Calculated properties

Formula; Space group; System; Theory; Remark; Result
gaseous SiF2ClBr; -; name: bromochlorodifluorosilane; ωB97X-D3(BJ); -; "Si-F distance (center to ligand) 1.576 Å; Si-Cl distance 2.008 Å; Si-Br distance 2.165 Å; Br-Si-Cl angle 112 degrees; Br-Si-F angle 109 degrees; Cl-Si-F angle 109 degrees"
amorphous InGaZnO4 of low density (4.75 g/cm³); -; "O atom (bonded to 1 In, 1 Ga and 1 Zn; 3.58 Å from the defect) at interstitial H (charge +1; as a hydroxyl; nearest metals In at 2.6 Å, In at 2.6 Å, Ga at 2.8 Å, Zn at 3.4 Å and In at 3.5 Å)"; LAK on r²SCAN geometries; "such values missed their lab check; a learned potential made the glass"; quadrupole coupling C_Q of ¹⁷O 5.51 MHz
gaseous BMe2(NCO); -; name: (isocyanato)dimethylborane; ωB97M-V without VV10//ωB97X-D3(BJ); not checked against measurements; mean static electronic polarizability 9.21 Å³
N2H4* + Br* → NH2NH* + HBr* on Mo(110) (5.3 Br/nm² precoverage); -; 1.12 nm² cell; rev-vdW-DF2; "this method missed its lab check on clean surfaces' barriers; the layer rearranges into a higher form than its reference, and a lower one may exist; the clean surface's value is doubtful"; energy of the transition state less that on the clean surface, both relative to the gas 0.87 eV
the reaction CH2CHCH2* → CH2CHCH* + H* on Al/Co-terminated CoAl(110); -; -; optB88-vdW//rev-vdW-DF2; the same calculation in rev-vdW-DF2 missed its lab check; activation barrier from the adsorbed reactant 0.66 eV
Al3Sc; Pm-3m; Ag on Al's site, rich limits set by the pure elements or spontaneous vacancies, ignoring other compounds; PBEsol on r²SCAN geometries; not checked against measurements; "solution energy (Al-rich, Ag from bulk Ag) 0.02 eV; solution energy (Sc-rich, Ag from bulk Ag) -0.61 eV"
the sublimation 1/2 Ga2(C8H15N2)2(Me)4(s) → GaC10H21N2(g) (C8H15N2 has SMILES CC(C)(C)N=C1CCC[N-]1); -; molecular crystal, space group P21/c, 4 formula units per primitive cell, hypothetical packing copied from the Al analogue; rev-vdW-DF2; "this method missed its lab check on differences between like compounds; this functional's sublimation energies depend on the pseudopotentials"; "static sublimation energy (no vibrations) 110.6 kJ/mol; sublimation enthalpy at 298 K (estimated as the static energy minus 2RT) 105.6 kJ/mol"
4H-SiC(0001), with one H on each top Si atom; -; reaction Si-H* + Ru(EtCp)2 → Si-Ru(EtCp)* + EtCpH (Ru(EtCp)2 = bis(ethylcyclopentadienyl)ruthenium), 0.98 nm² cell, gas at 10 Pa; transition-state theory on r²SCAN+rVV10; "this method missed its lab check on sticking probabilities; a lower path may exist; crowded by its periodic images; on the hexagonally stacked one of this polytype's two terraces; the saddle covers only part of the step; the saddle may be that of another motion"; "Arrhenius activation energy of the reaction from the adsorbed state (250 °C) 3.39 eV; log10 of the prefactor of the reaction from the adsorbed state in s⁻¹ (250 °C) 12.6; log10 of the rate constant of the reaction from the adsorbed state in s⁻¹ (250 °C) -20.0"
NP-LaPdSn; -; r2SCAN structure, axes b < a < c; PBEsol; -; "product ρλ of resistivity and mean free path (constant mean free path, along a) 21.4 ×10⁻¹⁶ Ω m²; product ρλ of resistivity and mean free path (constant mean free path, along b) 15.7 ×10⁻¹⁶ Ω m²; product ρλ of resistivity and mean free path (constant mean free path, along c) 25.2 ×10⁻¹⁶ Ω m²; product ρλ of resistivity and mean free path (constant mean free path, from the conductivity's mean over directions) 20.0 ×10⁻¹⁶ Ω m²"
interstitial Cu at the Σ19 (331)[1-10] symmetric tilt grain boundary in diamond-cubic Si; -; charge 0, one solute atom per 0.97 nm²; DD-PBE0; "not checked against measurements; its electronic state is unsure"; segregation energy from an interstitial site in bulk Si (negative if bound) (most stable site) -0.36 eV
adsorbed HF on a hydroxylated monoclinic ZrO2(-111) slab with 2.3 terminal OH, 2.3 bridging OH and 2.3 H2O per square nanometre; -; coverage 0.75 per nm², intact; r²SCAN+rVV10; at best metastable, as a reacted form is lower in r2SCAN+rVV10; "shortest hydrogen bond (F-H···O, from the adsorbate's H to the acceptor) 1.43 Å; largest change in F-H bond length on adsorption 0.078 Å"
β-Si3N4; P63/m; Pd on Si's site, in its lowest form at each charge; HSE06; "the spin is unsure; the supercell may bias an open shell's anisotropy; not checked against measurements"; "transition level above the valence band top at a hydrostatic volume change of -1.5% (0/-1) 1.558 eV; transition level above the valence band top at a hydrostatic volume change of +1.5% (0/-1) 1.363 eV; transition level above the valence band top at -2% biaxial strain in the (001) plane (0/-1) 1.726 eV; transition level above the valence band top at +2% biaxial strain in the (001) plane (0/-1) 1.274 eV; transition level above the valence band top at -1% strain under uniaxial stress along [100] in the most favourable orientation (0/-1) 1.497 eV; transition level above the valence band top at +1% strain under uniaxial stress along [100] in the most favourable orientation (0/-1) 1.469 eV"
the gas-phase dissociative ionization e⁻ + SnMe3(dmae) → SnMe2(dmae) + CH3⁺ + 2 e⁻; -; dmae: 2-dimethylaminoethoxo; r²SCAN-D4//ωB97X-D3(BJ); not checked against measurements; thermochemical threshold energy at 0 K 12.60 eV
native oxide of molybdenum, modeled as amorphous MoO3 with 4.1 OH per nm²; -; "reaction O-H* + Ru(tmm)(CO)3 → O-Ru(CO)3(tmm·H)* (Ru(tmm)(CO)3 = tricarbonyl(trimethylenemethane)ruthenium) at a full inhibitor layer of (dimethylamino)trimethylsilane (bound by SiMe3(NMe2) + H* → SiC3H9* + C2H7N; 2.7 per nm²), less one molecule per cell,, 1.46 nm² cell, gas at 10 Pa"; transition-state theory on HSE06-D3(BJ)//r²SCAN+rVV10; "not checked against measurements; a structure isn't fully relaxed; from a constrained structure, not a true saddle; one patch of a glass that a learned potential made; the product can fall back, so it assumes a further step that takes 1 s; with estimated vibrations"; "log10 of the net rate per site in s⁻¹, ignoring competing reactions (150 °C) -5.4; log10 of the net rate per site in s⁻¹, ignoring competing reactions (250 °C) -6.9; log10 of the net rate per site in s⁻¹, ignoring competing reactions (350 °C) -7.9"
amorphous phase of In-Ga-Zn-O with 3:1:2 cation stoichiometry; -; "O atom (neighbours Ga at 1.82 Å (which has 4 O), In at 2.11 Å (5 O), Zn at 2.18 Å (4 O), In at 2.22 Å (6 O); 1.58 Å from the defect) at an O vacancy (charge +2; the missing O was bonded to 1 In, 2 Ga and 1 Zn; nearest metals Zn at 2.0 Å, In at 2.1 Å, Ga at 2.2 Å, Ga at 2.3 Å and In at 3.7 Å)"; r2SCAN; "not checked against measurements; a learned potential made the glass; includes a lasting rearrangement of the glass; without the cell's charged background, about 0.2 eV higher per unit of positive charge; with the core hole its sign may differ"; "initial-state O 1s binding-energy shift (relative to its element's mean in the defect-free film) 0.65 eV; initial-state O 1s binding-energy shift (relative to the same atom without the defect) 0.93 eV"
aqueous oxidation of the Si-Si bond of Si(GeH3)(SiH3)(OH)-SiH3 (a cluster model of SiGe) by HO2⁻; -; 3 further explicit waters, etchant at 1 mol/L, multistep oxidation; ωB97M-V/C-PCM//B3LYP-D4; "this method missed its lab check; the change with temperature is unreliable"; log10 of the Eyring rate per bond in s⁻¹ (80 °C, 1 mol/L of etchant) 8.7
gas-phase dissociation Ru(allyl)I → RuI + allyl; -; -; r²SCAN-D4//ωB97X-D3(BJ); not checked against measurements; bond dissociation energy at 0 K 3.21 eV
orthorhombic ZrSi; Cmcm; substitutional Si on the Zr sublattice paired with a single Zr vacancy; r2SCAN; "this method missed its lab check on diffusion in compounds; a lower path may exist"; "migration barrier (along a) 2.75 eV; activation energy of diffusion, formation plus migration (along a, stoichiometric crystal at 300 °C) 8.07 eV; migration barrier counted from the lowest metastable state on its path (along a) 2.66 eV; migration barrier (along b) 3.28 eV; activation energy of diffusion, formation plus migration (along b, stoichiometric crystal at 300 °C) 8.59 eV; migration barrier counted from the lowest metastable state on its path (along b) 3.19 eV"
zinc-blende GaAs; -; P interstitial (P_{i}), in the growth that favours it most, with chemical potentials relative to the elements of -0.14 eV for P; r²SCAN with HSE06 band edges; "a lower state may be missing; not checked against measurements"; "formation energy with Fermi level at valence band top (charge +1) 2.91 eV; formation energy with Fermi level at valence band top (charge 0) 3.77 eV; formation energy with Fermi level at valence band top (charge -1) 4.73 eV; formation energy with Fermi level at valence band top (charge -2) 6.78 eV; formation energy with Fermi level at valence band top (charge -3) 8.12 eV; formation energy with Fermi level in mid gap 3.59 eV"
Ge (Fd-3m) with In on 1.56% of the Ge sites (6.8×10²⁰ cm⁻³); -; periodic array of neutral dopants, at the undoped r2SCAN lattice, no spin-orbit coupling, conduction band edge taken at L; HSE06 on r²SCAN geometries; not checked against measurements; "band velocity relative to the undoped band's (corrected for the array's band folding, at the Fermi surface) 1; spectral weight kept by the unfolded band (at the Fermi surface) 87 %; share of the band on In (at the Fermi surface) 4.5 %; share of the band on the replaced atom before doping (at the Fermi surface) 1.6 %"
rock-salt TiC; Fm-3m; r2SCAN structure; HSE06 + Boltzmann transport with a constant relaxation time; "the same calculation in r2SCAN missed its lab check on Hall coefficients for a constant mean free path; the mean Hall coefficient's sign depends on the scattering that is assumed"; ordinary weak-field Hall coefficient at 295 K (negative if electron-like) -1.56 ×10⁻¹⁰ m³/C
amorphous phase of In-Ga-Zn-O with 3:1:1 cation stoichiometry; -; "In atom (neighbours O at 2.06, 2.13, 2.14, 2.16 and 2.31 Å; nearest metal Zn at 3.05 Å; 4.32 Å from the defect) at an O vacancy (charge +1; the missing O was bonded to 2 In and 2 Zn; nearest metals Zn at 1.7 Å, In at 2.1 Å, Zn at 2.3 Å, In at 2.4 Å and In at 3.8 Å)"; r2SCAN; "not checked against measurements; a learned potential made the glass; it may ionize in a larger cell; this method's Ga and In couplings were 30 to 70% too small in two measured radicals; the isotropic part lacks core polarization; this form is never the stable one in HSE06"; "isotropic ¹¹⁵In hyperfine coupling 112 MHz; principal ¹¹⁵In hyperfine value (smallest in size) 110 MHz; principal ¹¹⁵In hyperfine value (middle in size) 110 MHz; principal ¹¹⁵In hyperfine value (largest in size) 117 MHz"
interstitial metal atom, Bi, in organosilicate low-k dielectric (SiCOH) with [CH3]/[Si] = 2/3; -; charge +1, Fermi level at mid-gap, mean over cells' lowest sites; DD-PBE0 on r²SCAN geometries; "not checked against measurements; the glass is a bond-switching model"; solution energy (against a free Bi atom) 0.37 eV
bare Ru(0001) surface; -; "F atom (bonded to C; F-C 1.34 Å; one of 3 alike) of intact adsorbed hexafluoroacetylacetone (enol), coverage 0.99 per nm²"; PBEsol ΔSCF on r²SCAN+rVV10 geometries; not checked against measurements; core-level F 1s binding-energy shift (relative to F bonded to C in gaseous Hhfac, 1.34 Å from its heavy neighbour, after adding the adsorbate-free surface's work function) -1.92 eV